First-principles data

| formula | system | method | remark | result |
|---|---|---|---|---|
| α-cristobalite SiO2(101) with 4.9 single silanols per nm² | reaction O-H* + SiH2(NHtBu)2 → O-SiH2(NHtBu)* + tBuNH2 (first ligand exchange), 1.63 nm² cell | ωB97M-V//r2SCAN+rVV10 with a CCSD(T) cluster correction | r2SCAN+rVV10 missed its lab check on barriers | forward reaction barrier from the adsorbed state 0.41 eV; apparent activation energy (TS relative to the separated reactants) -0.72 eV; ΔE‡_rev (adsorbed products) 1.01 eV; overall kinetic barrier for reaction and desorption (largest cumulative climb between any state and a later one) 0.52 eV |
| clean Si(001) 2×1 | reaction SiH3CH3(g) → SiH2CH3* + H* (dissociative adsorption) at neighbouring atoms of two dimers in one row (bare Si and bare Si), lateral cell area of 2.36 nm² | rev-vdW-DF2//r2SCAN+rVV10 | r2SCAN+rVV10 missed its lab check on barriers; a state with two lone dangling bonds may have a lower, spin-polarized form | forward reaction barrier from the adsorbed state 0.47 eV; apparent activation energy (TS relative to the separated reactants) -0.08 eV; reverse activation barrier Ea(rev) 1.71 eV; Ea,overall (largest energy increase from any state to a later one) 0.47 eV |
| NH2/NH-terminated β-Si3N4(0001) (6.0 and 6.0 nm⁻², respectively) | reaction N-SiH2I* + H → N-SiH2* + HI (ligand's removal by a hydrogen atom; following N-H* + SiH2I2 → N-SiH2I* + HI; the grafted Si is bonded to one NH of the surface), lateral cell size 1.50 nm² | HSE06-D3(BJ)//r2SCAN+rVV10 with a ωB97M-V cluster correction | not checked against measurements; the saddle may be that of another motion | barrier height ΔE‡ referenced to the adsorbed reactant state 0.18 eV; ΔE‡ relative to separated reactants 0.15 eV; ΔE‡_rev (adsorbed products → TS) 0.07 eV; overall kinetic barrier (largest E_later − E_earlier over all pairs of states, counting desorption) 0.45 eV |
| Si0.5Ge0.5(100)-(2×1), with one F on each dimer atom | etch step F(g) → F (on the site's own Si), with the surface's Si-Si parted (the first reaction of F• near the Si-Ge back bond of (*Ge)(*Si)SiF2; once the site has reacted with 1 F2), at a site where one Si atom starts bonded to F at 1.59, F at 1.59, Si at 2.34, Ge at 2.38 Å, 1.22 nm² cell | r2SCAN+rVV10 | this method missed its lab check on barriers; another bond may react more easily; no saddle was found; one random arrangement of the alloy; semilocal DFT tends to lower or remove radicals' barriers | transition-state energy relative to the initial state of the path 0.00 eV |